Calculated properties

[DFT (PBE)] WSTe (space group R3m), sheet, 1 layer (remark: doubtful): electron affinity = 4.44 eV
[r2SCAN meta-GGA] MoSeTe, neutral Te vacancy (site 2 of 2) in a sheet, 36-atom cell (remark: doubtful): electron affinity = 5.01 eV
[HSE06 hybrid DFT] Bi5 Sb1 Se1 Te8, 2D form (remark: doubtful): electron affinity = 4.52 eV
[HSE06 hybrid DFT] potassium cadmium trichloride(010) slab (space group #62), 8.1 Å thick: electron affinity = 3.04 eV
[DFT-LDA] 2H-SnS2 (space group P-3m1), sheet, 2 layers: electron affinity = 5.55 eV; vs measured: SnS2 (P-3m1): electron affinity 4.16 eV (single crystal, 300 K, slight surface contamination, possible band bending, XPS and IPES)
[DFT (PBE)] germanium-I(311) slab, 5.2 Å film with H-terminated surfaces: electron affinity = 3.38 eV
[LDA+SOC] CdI2-type MgI2 (space group P-3m1), sheet, 2 layers: electron affinity = 3.11 eV
[HSE03] As1 Bi1 Ga1 In1(11-20) slab (space group #156), 4.3 Å thick: electron affinity = 3.35 eV
[PBEsol+D3] Cd2I3Cl (space group R-3m), sheet, 3 layers: electron affinity = 4.10 eV
[DFT (PBE)] lutetium fluoride(10-10) slab (space group #164), 6.7 Å thick: electron affinity = 2.03 eV
[DFT (PBEsol)] monoclinic sodium hydroxide(010) slab, 11.8 Å thick: electron affinity = 1.41 eV
[PBE0@PBE] Al1 Ga1 N2(100) slab (space group #115), 14.1 Å thick: electron affinity = 2.88 eV